{"compound": "InAl3P2Sb2", "space_group": "P3m1", "system": "(11-20) slab, 4.2 Å thick film", "method": "DFT-PBEsol", "electron affinity [eV]": 3.78}
{"compound": "Ti2W2C3", "space_group": "C2/m", "system": "(0 0 1) slab, 5.1 Å thick film", "method": "PBEsol+DMFT", "largest lasting moment of a d shell in the paramagnet [μB]": 0.087, "largest instantaneous moment of a d shell [μB]": 1.540, "mass enhancement of the quasiparticles": 1.051}
{"compound": "TiSnS2Se2", "space_group": "P-3m1", "system": "substitutional aluminum on the titanium site, 1-in-4 replacement", "method": "r2SCAN+D3(BJ)", "substitution energy [eV]": 1.99}
{"compound": "Al5PAsSb3", "space_group": "Imm2", "system": "(0 1 0) slab, 4.2 Å thick film", "method": "DFT (LDA)", "ionization energy [eV]": 5.11}
{"compound": "MgIr2Sn2", "space_group": "P2/c", "system": "Sb substituting for Sn (4-fold site), 1 in 12", "method": "DFT-r2SCAN", "lattice constant a [Å]": 4.321, "lattice constant b [Å]": 9.768, "lattice constant c [Å]": 6.210, "mean distance from the doped site to its 4 nearest neighbours [Å]": 2.656, "change in volume per atom [%]": 0.171}
{"compound": "Ni3PdAu2Zn2", "space_group": "Fmmm", "method": "SevenNet-l3i5 (machine-learned potential)", "bulk modulus [GPa]": 145}
{"compound": "BaRh4Si4", "space_group": "I4/m", "method": "DFT-HSE06", "density of states within about 0.4 eV of the Fermi level [states/eV per atom]": 0.275}
{"compound": "BaMoFeP2", "space_group": "I-4m2", "system": "(1 0 0) slab, 5.8 Å thick film", "method": "DFT-r2SCAN", "remark": "doubtful: it includes the strain energy of another functional's geometry", "surface energy [J/m2]": 1.42}
{"compound": "B2 CoAl", "system": "substitutional vanadium on the cobalt site, 1-in-16 replacement", "method": "r2SCAN+rVV10", "remark": "doubtful: the cells may be in different spin or electronic states, so their differences needn't come from the stated change", "substitution energy [eV]": 1.03}
{"compound": "Co3Cu2", "space_group": "Cm", "system": "neutral interstitial nitrogen, Cu-rich case, periodic cell with 30 atoms", "method": "BEEF-vdW", "remark": "doubtful: it includes the strain energy of another functional's geometry", "formation energy [eV]": 0.91}
{"compound": "Hf4Nb2C3N3", "space_group": "P2/m", "system": "neutral carbon self-interstitial, calculated in a cell of 24 atoms", "method": "DFT-r2SCAN", "largest shift of a host atom [Å]": 0.293}
{"compound": "MgGeO3", "space_group": "P21/m", "system": "ultrathin sheet, 1-layer", "method": "mTASK", "electron affinity [eV]": 2.02}